{"compound": "tetragonal (P42/nmc) phase of HfO₂ doped with Er on 6.25% of cation sites, with 1.56% of the O sites vacant for charge compensation", "system": "film constrained in plane to the (111) net of the polar phase, biaxially strained by 0%, own lowest-energy orientation, alloy modeled by one Hf₃₀Er₂O₆₃ SQS", "method": "r2SCAN meta-GGA", "remark": "the same calculation in r2SCAN+rVV10 missed its lab check; the tetragonal cell is distorted, and is tetragonal only on average", "mean static permittivity (at fixed strain)": 36.1, "static permittivity normal to the film (at fixed strain, with its fourfold axis at about 55° to the film's normal)": 31.2, "lowest principal static permittivity (at fixed strain)": 21.2, "middle principal static permittivity (at fixed strain)": 34.7, "highest principal static permittivity (at fixed strain)": 52.6}
{"compound": "H₃O⁺-promoted hydrolysis of the Si–N bond of the Si3N4 model cluster Si(NH₂)₂F-NHSiH₃ in water", "system": "3 extra explicit H2O, [etchant] = 1 M, associative pathway", "method": "ωB97M-V/SMD//B3LYP-D4", "remark": "this method missed its lab check; in ωB97M-V/SMD it lies below a neighboring minimum, so is no barrier from that side", "Gibbs energy of the third transition state relative to the separated reactants (2 H transfers, 25 °C) [kJ/mol]": -17.2}
{"compound": "Si2Cl6 adsorbed on amorphous Al2O3 with 7.2 F per nm²", "system": "coverage 0.90 per nm², intact", "method": "r²SCAN+rVV10", "remark": "not checked against measurements; one small patch, and a learned potential made the glass; the surface is metastable, as it has a lower form", "adsorption energy (negative if bound) [eV]": -0.78}
{"compound": "hydroxylated (1̄11) surface of monoclinic ZrO₂, with 4.5 bridging OH groups per nm²", "system": "inhibitor layer of ethanol (bound by EtOH + OH* → C2H5O* + H2O), surface cell area 1.33 nm²", "method": "ωB97M-V//r²SCAN+rVV10", "remark": "r2SCAN+rVV10 missed its lab check on layers' densities and losses", "reaction energy per added molecule (from 0 to 0.8 per nm²) [eV]": -0.22, "reaction energy per added molecule (from 0.8 to 1.5 per nm²) [eV]": -0.23, "reaction energy per added molecule (from 1.5 to 2.3 per nm²) [eV]": -0.17, "reaction energy per added molecule (from 2.3 to 3 per nm²) [eV]": -0.27, "reaction energy per added molecule (from 3 to 3.8 per nm²) [eV]": -0.18, "reaction energy per added molecule (from 3.8 to 4.5 per nm²) [eV]": -0.23}
{"compound": "beta-N₄Si₃", "system": "Au interstitial defect, charge 0, spin 1/2, about C3h symmetry, nucleus: Si with 4 N at 1.73 to 1.77 Å, 2.7 Å from the atom with the most spin, mean of 3 alike", "method": "HSE06 hybrid DFT", "net spin on the atom (in its Voronoi cell) [electrons]": 0.012, "net d spin on the atom (in its PAW sphere) [electrons]": 0.002}
{"compound": "gas-phase ion-pair formation e⁻ + Ge(OH)(OtBu) → Ge(OtBu)⁺ + OH⁻ + e⁻", "method": "B2GP-PLYP-D3(BJ)//ωB97X-D3(BJ)", "remark": "not checked against measurements", "thermochemical threshold energy at 0 K [eV]": 8.84}
{"compound": "gaseous CH2(SiMe3)2", "system": "name: bis(trimethylsilyl)methane", "method": "ωB97M-V//ωB97X-D3(BJ)", "change in the cation's energy on relaxing from the neutral's geometry [eV]": -0.86}
{"compound": "Ir(Me-amd)(CO)₂/SiH₂I₂ thermal ALD of IrSi on Si-terminated IrSi(011) (b < a < c setting)", "system": "doses: 10 Pa for 2 s then 100 Pa for 10 s, with 5 s purges, Me-amd: N,N'-dimethylacetamidinate", "method": "a mean-field microkinetic model on r²SCAN+rVV10//rev-vdW-DF2 (worse than guessing on published processes)", "remark": "this model missed its lab check; growth from the precursor alone may be false; the precursor already loosens a ligand as it lands; the model has no sink for the precursor's carbon, so any that stays limits growth; some by-products' volatility is assumed; no growth of IrSi, with solid SiC favoured; that may be false, as this functional puts deposition too far uphill; not yet steady", "net Ir growth per cycle (100 °C) [atoms/nm²]": 0.00, "net Si growth per cycle (100 °C) [atoms/nm²]": 0.00}
{"compound": "monoclinic Ga₂O₃", "system": "As atom occupying an O lattice site, O site in a shell of 4 Ga, mean radius 2.01 Å, charge states +5 and +4 with net moments of 0 μB and 1 μB respectively", "method": "r2SCAN meta-GGA", "remark": "it has rearranged away from the named sites; the same atoms are lower as another defect; one charge is never the lowest (negative U); an unsure charge correction; the host also self-traps holes; such barriers missed their lab check, and real ones can be far lower", "classical capture barrier from the configuration-coordinate curves (hole capture at charge +4) [eV]": 0.02}
{"compound": "clean c-TaN(100) with a distorted structure", "system": "Mo atom (bonded to 6 F, and to N of the surface) of intact adsorbed MoF6, areal coverage of 0.65 per square nanometer", "method": "r²SCAN ΔSCF on r²SCAN+rVV10 geometries", "remark": "its lab check passed, but had no case like this; the thin slab distorts; the surface is metastable, as it has a lower form; the slab is probably too thin, so it may be 0.4 eV off; its calibration, in a metal, may not carry over; at best metastable, as a reacted form is lower; less sure for a transition metal in a compound", "core-level Mo 3d5/2 binding energy (from the Fermi level, calibrated to one measured line) [eV]": 230.09}
{"compound": "SiO on Ir(211)", "method": "optB88-vdW//rev-vdW-DF2", "remark": "the same calculation in rev-vdW-DF2 missed its lab check on binding energies", "harmonic free energy of adsorption at 10 Pa (200 °C) [eV]": -2.52, "harmonic free energy of adsorption at 10 Pa (300 °C) [eV]": -2.26, "harmonic free energy of adsorption at 10 Pa (400 °C) [eV]": -2.01}
{"compound": "one Sb atom on free-standing nanoporous graphene with a pore made by removing one carbon hexagon, its 6 rim atoms replaced by O", "system": "at the transition state for crossing the sheet", "method": "r²SCAN+rVV10", "distance from the sheet's mid-plane [Å]": 2.41, "Bader charge of Sb [e]": 0.48, "Hirshfeld moment of Sb [μB]": 1.52, "net spin moment [μB]": 1, "shortest Sb-C distance [Å]": 2.14, "deformation energy of the sheet [eV]": 3.06}
{"compound": "amorphous In-Zn oxide (In:Zn = 1:3)", "system": "In atom (bonded to 5 O at 2.05 to 2.18 Å), defect-free, quenched sample 3", "method": "LAK on r²SCAN geometries", "remark": "such values missed their lab check, which had only other elements; a learned potential made the glass", "quadrupole coupling C_Q of ¹¹⁵In [MHz]": 117}
{"compound": "amorphous Ga-Zn mixed oxide with a molar Ga-to-Zn ratio of 1:2", "system": "Ga atom (neighbours O at 1.86, 1.89, 2.01 and 2.07 Å; nearest metal Zn at 2.84 Å; 1.97 Å from the defect) with the most spin in its sphere at an O vacancy (charge +1; the missing O was bonded to 1 Ga and 3 Zn; nearest metals Ga at 2.0 Å, Zn at 2.1 Å, Zn at 2.3 Å, Zn at 2.4 Å and Zn at 3.5 Å)", "method": "LAK on r²SCAN geometries", "remark": "a learned potential made the glass; this form is never the stable one in HSE06", "net s spin on the atom (in its PAW sphere) [electrons]": 0.077, "net p spin on the atom (in its PAW sphere) [electrons]": 0.064, "net d spin on the atom (in its PAW sphere) [electrons]": 0.004}
{"compound": "amorphous In-Ga oxide (In:Ga = 3:1)", "system": "O atom (bonded to 2 In and 1 Ga; 2.89 Å from the defect) at an O vacancy holding two H (charge +2; as one H on metal and a hydroxyl; the missing O was bonded to 1 In and 2 Ga; nearest metals In at 1.8 Å, Ga at 1.8 Å, Ga at 2.7 Å, Ga at 2.9 Å and Ga at 3.5 Å)", "method": "HSE06 on r²SCAN geometries", "remark": "such values missed their lab check; a learned potential made the glass", "quadrupole coupling C_Q of ¹⁷O [MHz]": -5.30}
{"compound": "low-density amorphous InGaZnO₄ (5.53 g/cm³) with one O atom replaced by N", "system": "fourfold O site in the pristine host, with Ga at 1.87 Å and In at 2.11, 2.24 and 2.42 Å", "method": "r2SCAN meta-GGA", "remark": "a learned potential made the glass; not checked against measurements, and a related check on crystals missed; the RPA puts such levels lower in energy; one site in one model; includes a lasting rearrangement of the glass", "transition level below conduction band (+1/-1) [eV]": 0.41}